{"formula": "CsLuF4", "sg": "#63", "case": "gap: HSE06, wavelength: 589, thickness: 500", "xc": "r²SCAN with independent particles and HSE06's gap, at 589 nm", "real part of the refractive index at 589 nm (provided the direct gap exceeds the photon energy)": 1.45, "optical birefringence at λ = 589 nm (provided ħω is below the direct bandgap)": 0.015}
{"formula": "NbReO6", "sg": "#107", "xc": "vdW-DF-cx, at 0 K, by one route", "spontaneous electric polarisation (Ps) [μC/cm²]": 57.5}
{"formula": "LiLuNiSn", "sg": "#216", "xc": "r²SCAN+rVV10, averaged at 300 K", "⟨mh*⟩ [mₑ]": 0.30}
{"formula": "InS", "sg": "#36", "xc": "HSE", "net magnetic moment μ [μB/atom]": 0.00}